DFT results

r²SCAN+rVV10 gives NOSn [C2/m] a N 2p orbital occupancy per atom of 3.0 and a band center ε_2p − E_VBM of occupied N states of -6.74 eV.
DFT (r2SCAN) gives the strontium magnesium rhodium boride SrMg2Rh2B [P4/mmm] a Rh 4d orbital occupancy per atom of 8.6, an occupied Rh 4d band centre relative to EF of -2.91 eV, a B 2p orbital occupancy per atom of 2.6 and an occupied B 2p band centre relative to EF of -3.64 eV.
DFT (r2SCAN) gives La3NiPd2Sn3 [P-62m] a La 5d orbital occupancy per atom of 2.2, an occupied La 5d band centre relative to EF of -2.55 eV, a La 4f orbital occupancy per atom of 0.2, an occupied La 4f band centre relative to EF of -2.03 eV, a Ni 3d orbital occupancy per atom of 8.9 and an occupied Ni 3d band centre relative to EF of -1.97 eV.
DFT (r2SCAN) predicts that the lithium cadmium fluoride LiCdF3 [P6322] has a Cd 4d orbital occupancy per atom of 10, a band center ε_4d − E_VBM of occupied Cd states of -4.74 eV, a F 2p orbital occupancy per atom of 5.8 and a band center ε_2p − E_VBM of occupied F states of -1.72 eV.
DFT (r2SCAN) predicts that Sr2MgAu4Sn3 [P-4m2] has an Au 5d orbital occupancy per atom of 9.7, an occupied Au 5d band centre relative to EF of -4.99 eV, a Sn 5s orbital occupancy per atom of 1.7, an occupied Sn 5s band centre relative to EF of -7.57 eV, a Sn 5p orbital occupancy per atom of 3.4 and an occupied Sn 5p band centre relative to EF of -2.90 eV.
DFT (r2SCAN) predicts that intermetallic Y2Cu7 [R-3m] has an Y 4d orbital occupancy per atom of 2.3, an occupied Y 4d band centre relative to EF of -2.55 eV, a Cu 3d orbital occupancy per atom of 9.7 and an occupied Cu 3d band centre relative to EF of -3.23 eV.
DFT (r2SCAN) gives ordered Sr0.5Ca0.5N [C2/m] a N 2p orbital occupancy per atom of 4.3 and a band center ε_2p − E_VBM of occupied N states of -2.39 eV.
DFT (r2SCAN) predicts that intermetallic Mn2AgAu8 [C2/m] has a Mn 3d orbital occupancy per atom of 5.4, an occupied Mn 3d band centre relative to EF of -3.62 eV, an Ag 4d orbital occupancy per atom of 9.9, an occupied Ag 4d band centre relative to EF of -4.57 eV, an Au 5d orbital occupancy per atom of 9.7 and an occupied Au 5d band centre relative to EF of -4.61 eV.
r²SCAN+U gives the tin tantalum vanadium oxide SnTaV2O8 [Cmmm] a V 3d orbital occupancy per atom of 3.0, an occupied V 3d band centre relative to EF of -3.15 eV, an O 2p orbital occupancy per atom of 5.0 and an occupied O 2p band centre relative to EF of -4.45 eV.
r²SCAN+rVV10 predicts that C10H22MgN4O16P4 [P-1] has a N 2p orbital occupancy per atom of 3.4, a band center ε_2p − E_VBM of occupied N states of -6.18 eV, a H 1s orbital occupancy per atom of 0.5, a band center ε_1s − E_VBM of occupied H states of -6.79 eV, a C 2p orbital occupancy per atom of 2.8 and a band center ε_2p − E_VBM of occupied C states of -5.20 eV.
DFT (r2SCAN) gives K2WO2F4 [C2/m] a K 3p orbital occupancy per atom of 6.0, a band center ε_3p − E_VBM of occupied K states of -11.23 eV, a W 5d orbital occupancy per atom of 3.0, a band center ε_5d − E_VBM of occupied W states of -4.48 eV, an O 2p orbital occupancy per atom of 4.9 and a band center ε_2p − E_VBM of occupied O states of -1.04 eV.
DFT (r2SCAN) predicts that intermetallic NiAgIn [Cmcm] has a Ni 3d orbital occupancy per atom of 9.0, an occupied Ni 3d band centre relative to EF of -1.53 eV, an Ag 4d orbital occupancy per atom of 9.8, an occupied Ag 4d band centre relative to EF of -5.09 eV, an In 5s orbital occupancy per atom of 1.2 and an occupied In 5s band centre relative to EF of -6.37 eV.
DFT (r2SCAN) predicts that intermetallic La2PtZn3Al4 [P-4m2] has a La 5d orbital occupancy per atom of 2.4, an occupied La 5d band centre relative to EF of -2.10 eV, a La 4f orbital occupancy per atom of 0.1, an occupied La 4f band centre relative to EF of -1.66 eV, a Pt 5d orbital occupancy per atom of 9.1 and an occupied Pt 5d band centre relative to EF of -3.57 eV.
DFT (r2SCAN) predicts that V6Cr3Mn [P21/m] has a V 3d orbital occupancy per atom of 4.0, an occupied V 3d band centre relative to EF of -1.55 eV, a Cr 3d orbital occupancy per atom of 5.2, an occupied Cr 3d band centre relative to EF of -1.64 eV, a Mn 3d orbital occupancy per atom of 5.9 and an occupied Mn 3d band centre relative to EF of -2.12 eV.
DFT (r2SCAN) predicts that RhPt3Al2 [Pmc21] has a Rh 4d orbital occupancy per atom of 8.4, an occupied Rh 4d band centre relative to EF of -2.43 eV, a Pt 5d orbital occupancy per atom of 9.0, an occupied Pt 5d band centre relative to EF of -3.73 eV, an Al 3p orbital occupancy per atom of 2.1 and an occupied Al 3p band centre relative to EF of -4.63 eV.
r²SCAN+rVV10 gives CGdI [C2/m] a Gd 5d orbital occupancy per atom of 2.0, a Gd 4f orbital occupancy per atom of 7.1, an occupied Gd 4f band centre relative to EF of -5.43 eV, a C 2p orbital occupancy per atom of 3.1, an I 5p orbital occupancy per atom of 5.2 and an occupied I 5p band centre relative to EF of -3.48 eV.
r²SCAN+rVV10 gives C18H14Cl2N2Pd [C2/c] a N 2p orbital occupancy per atom of 3.5, a band center ε_2p − E_VBM of occupied N states of -5.44 eV, a H 1s orbital occupancy per atom of 0.7, a band center ε_1s − E_VBM of occupied H states of -6.02 eV, a Pd 4d orbital occupancy per atom of 8.7 and a band center ε_4d − E_VBM of occupied Pd states of -1.59 eV.
DFT (r2SCAN) gives intermetallic BaRh3Pb6 [Cmcm] a Pb 6p orbital occupancy per atom of 2.5 and an occupied Pb 6p band centre relative to EF of -2.78 eV.
DFT (r2SCAN) predicts that intermetallic YRh6In5 [Cmmm] has an In 5p orbital occupancy per atom of 2.0 and an occupied In 5p band centre relative to EF of -3.90 eV.
r²SCAN+U predicts that Ca2CoTe4O10Cl2 [P-1] has a Co 3d orbital occupancy per atom of 7.2, a band center ε_3d − E_VBM of occupied Co states of -2.35 eV, a Te 5s orbital occupancy per atom of 1.4, a band center ε_5s − E_VBM of occupied Te states of -8.56 eV, a Te 5p orbital occupancy per atom of 1.9 and a band center ε_5p − E_VBM of occupied Te states of -4.55 eV.
DFT (r2SCAN) gives intermetallic La2Ag4Zn3Ga [P-4m2] a La 5d orbital occupancy per atom of 2.3, an occupied La 5d band centre relative to EF of -2.00 eV, a La 4f orbital occupancy per atom of 0.2, an occupied La 4f band centre relative to EF of -1.49 eV, an Ag 4d orbital occupancy per atom of 9.8 and an occupied Ag 4d band centre relative to EF of -5.19 eV.
r²SCAN+rVV10 predicts that C10H28ClN5O11S [C2] has a N 2p orbital occupancy per atom of 3.5, a band center ε_2p − E_VBM of occupied N states of -7.20 eV, a S 3p orbital occupancy per atom of 1.2, a band center ε_3p − E_VBM of occupied S states of -5.89 eV, a Cl 3p orbital occupancy per atom of 5.7 and a band center ε_3p − E_VBM of occupied Cl states of -0.61 eV.
DFT (r2SCAN) gives Na2HoMoO4(PO4) [Ibca] an O 2p orbital occupancy per atom of 4.9 and a band center ε_2p − E_VBM of occupied O states of -1.86 eV.
r²SCAN+U predicts that FeMn11O48P12 [Pm] has an O 2p orbital occupancy per atom of 5.0 and a band center ε_2p − E_VBM of occupied O states of -3.46 eV.